At the DFT (r2SCAN) level, CoAl2Si2 [C2/m] shows a formation energy of -0.2 eV per atom.

According to MS-PBEl, Ag3Au2 [P2/m, No. 10] has a formation energy of -0.1 eV per atom.

According to r2SCAN+SOC, SnBi5S5 [C2/m, No. 12] (remark: doubtful: it includes the strain energy of another functional's geometry) has a formation energy of -0.1 eV per atom.

According to DFT (PBEsol), FeMgLiO3 [Imm2, No. 44] (remark: doubtful: it relaxed to a cell whose proportions differ from the given one's by over 8%) has a formation energy of -2.0 eV per atom.

At the DFT (r2SCAN) level, Mo2Ag2O7 [P-1, No. 2] shows a formation energy of -1.6 eV per atom.

According to optPBE-vdW, IrB2 [Pmmn] has a formation energy of -0.1 eV per atom.

According to DFT (PBEsol), BiSnAg2In [C2/m, No. 12] has a formation energy of 0.0 eV per atom.

At the rVV10 level, Sn4H8N2S2 [C2/c, No. 15] shows a formation energy of 0.2 eV per atom.